Simulation summary

[r2SCAN+rVV10] InGa3Se4 (Cm), sheet, 2 layers (remark: doubtful): conduction band minimum below the vacuum level = 3.9 eV
[DFT-LDA] InBAlAs3 (Imm2), (100) surface, 3.8 Å film: conduction band minimum below the vacuum level = 4.1 eV
[PBE+D4] AlB2N3, sheet: conduction band minimum below the vacuum level = 1.4 eV
[HSE06@PBE] ordered Cd0.5Hg0.5S (No. 160), (11-20) slab, film thickness 8.3 Å: conduction band minimum below the vacuum level = 4.4 eV
[DFT (PBE)] Si, (001) slab, 4.1 Å layer with hydrogen surface passivation: conduction band minimum below the vacuum level = 3.4 eV
[PW91] tetragonal HfO2, (100) slab, film thickness 21.6 Å: conduction band minimum below the vacuum level = 2.2 eV [expt.: HfO2 (phase not stated): electron affinity = 2.5 eV]
[DFT (PBEsol)] LiAlO2 (No. 92), (001) slab, film thickness 9.4 Å: conduction band minimum below the vacuum level = 2.5 eV
[hybrid DFT (HSE06)] Ge2SSe, neutral Se vacancy in a sheet, 32-atom cell: conduction band minimum below the vacuum level = 3.5 eV
[DFT-LDA] AlTaO4 (No. 13), (001) slab, film thickness 7.3 Å: conduction band minimum below the vacuum level = 4.0 eV
[PBE+D3(BJ)] ordered Ge0.25Si0.75O2 (No. 71), (010) slab, film thickness 9.0 Å: conduction band minimum below the vacuum level = 4.8 eV
[DFT (PBEsol)] In3Al2GaS3Se3, nanosheet (remark: doubtful): conduction band minimum below the vacuum level = 3.6 eV
[DFT (PBE)] NaBiS2 (R-3m), (11-20) surface, 4.1 Å film: conduction band minimum below the vacuum level = 2.7 eV
[DFT (PBE)] vacancy-ordered double perovskite K2PtBr6, (111) slab, film thickness 6.1 Å: conduction band minimum below the vacuum level = 4.7 eV
[DFT (PBE)] BiSb3Se6, neutral vacancy on the Se sublattice (site 1 of 6) in a sheet, supercell of 20 atoms: conduction band minimum below the vacuum level = 4.6 eV
[DFT (PBEsol)] Ge2Sb4Se3Te5, neutral Te vacancy (site 1 of 5) in a sheet, 28-atom cell (remark: doubtful): conduction band minimum below the vacuum level = 5.3 eV
[DFT (PBEsol)] Sn2SeTe (R-3m), (11-20) surface, 4.3 Å film: conduction band minimum below the vacuum level = 3.7 eV